| compound | space group | method | nearest-neighbor distance averaged over As atoms [Å] |
|---|---|---|---|
| K4AsP3H4 | P1 | PBEsol | 1.569 |